Computed values

compound; case; method; remark; core-level C 1s binding-energy shift (relative to C bonded to H, 2 C and Zr in gaseous ZrCp(NMe2)3) [eV]; initial-state part of the C 1s shift (relative to C bonded to H, 2 C and Zr in gaseous ZrCp(NMe2)3) [eV]; final-state (screening) part of the C 1s shift (relative to C bonded to H, 2 C and Zr in gaseous ZrCp(NMe2)3) [eV]
α-cristobalite SiO2(101) with 4.9 single silanols per nm²; "C atom (in C9H17N2O3Zr; bonded to H, O and 2 C; one of 2 alike) of the adsorbed product of the step O-Zr(C5H5)(NMe2)2* + O3 → O-Zr(NMe2)2(C5H5O3)* (earlier: ZrCp(NMe2)3 binds at O-H and loses NMe2 as HNMe2), coverage 0.61 per nm²"; r²SCAN ΔSCF on r²SCAN+rVV10 geometries; "not checked against measurements; the product may have lower forms"; 2.57; 2.86; -0.29